First-principles data

hexagonal Zr3GaC2 (No. 194), single antimony impurity atom by r2SCAN (remark: it replaces Ga) -> enthalpy of dissolution per solute atom at saturation -0.67 eV, ΔV 3.0 Å³ per solute atom
praseodymium indate perovskite, Fe_In defect by HSE06 (remark: 4f levels left out) -> (+2/+1) thermodynamic transition level above the valence band edge 0.34 eV, (+2/+1) thermodynamic transition level below the conduction band edge 3.87 eV, (+1/0) thermodynamic transition level above the valence band edge 0.66 eV, donor ionization energy (+1/0) 3.55 eV, acceptor ionization energy (0/-1) 2.96 eV, (0/-1) thermodynamic transition level below the conduction band edge 1.25 eV